bare Al(111) surface, reaction Cl* + H* → HCl (ligand's removal by adsorbed hydrogen; following HCl → Cl* + H*), surface supercell of 1.10 nm² by transition-state theory on rev-vdW-DF2//r2SCAN+rVV10 (remark: not checked against measurements) → log10 of the rate coefficient for crossing the barrier, in s⁻¹, at 100 °C -2.0, log10 of the rate coefficient for crossing the barrier, in s⁻¹, at 200 °C 1.2, log10 of the rate coefficient for crossing the barrier, in s⁻¹, at 300 °C 3.4, log10 of the rate coefficient for crossing the barrier, in s⁻¹, at 400 °C 4.8
amorphous InGaZnO4 with 6.9 OH per nm², reaction O-H* + InMe2(dmp) → O-InMe(dmp)* + CH4 (first ligand exchange; dmp = 3-dimethylaminopropyl), 1.16 nm² cell by transition-state theory on r2SCAN+rVV10 (remark: this method missed its lab check on barriers; one patch of a glass that a learned potential made) → base-10 log of the elementary-step rate constant, in s⁻¹, from the adsorbed initial state at 100 °C 4.2, base-10 log of the elementary-step rate constant, in s⁻¹, from the adsorbed initial state at 200 °C 5.9, base-10 log of the elementary-step rate constant, in s⁻¹, from the adsorbed initial state at 300 °C 7.0, base-10 log of the elementary-step rate constant, in s⁻¹, from the adsorbed initial state at 400 °C 7.7
LaF3(0001) facet, ligand transfer F* + NbCl5 → Cl* + NbFCl4, which hands Cl to a top La atom (originally bonded to 9 F), cell area 1.33 nm² by transition-state theory on ωB97M-V//r2SCAN+rVV10 (remark: r2SCAN+rVV10 missed its lab check on barriers; a higher saddle may lie on the way; a lower path may exist; the products lie above the transition state) → log10 of the kinetic constant in s⁻¹ for the adsorbed molecule passing over the barrier at 150 °C 1.4, log10 of the kinetic constant in s⁻¹ for the adsorbed molecule passing over the barrier at 250 °C 3.4, log10 of the kinetic constant in s⁻¹ for the adsorbed molecule passing over the barrier at 350 °C 4.7
α-cristobalite SiO2(101) with 4.9 single silanols per nm², reaction O-Si(SiCl3)Cl2* + H2O2 → O-Si(SiCl3)Cl(OOH)* + HCl (co-reactant's ligand exchange; following O-H* + Si2Cl6 → O-Si(SiCl3)Cl2* + HCl; the grafted Si is bonded to one O of the surface; SiCl3 = trichlorosilyl), 1.63 nm² cell by transition-state theory on r2SCAN+rVV10 (remark: this method missed its lab check on barriers) → base-10 log of the elementary-step rate constant, in s⁻¹, from the adsorbed initial state at 300 °C 4.9, base-10 log of the elementary-step rate constant, in s⁻¹, from the adsorbed initial state at 400 °C 5.9